DFT results

r2SCAN+rVV10 run on Sr2GaBiSb (Pmmn, No. 59) finished: N(E_F) with SOC = 0.34 per eV per atom
r2SCAN with spin–orbit coupling run on Rb2PbCdBr6 (Fm-3m) finished: SOC-corrected r2SCAN band gap = 2.05 eV
r2SCAN+rVV10 run on K6GaBi3 (P21/m, No. 11) finished: theoretical bandgap = 0.3 eV
r²SCAN run on Sr3In8Ga3 (Immm) finished: C11 = 63.6 GPa, C12 = 39.7 GPa, C13 = 30.4 GPa, C22 = 59.1 GPa, C23 = 26.0 GPa, C33 = 65.4 GPa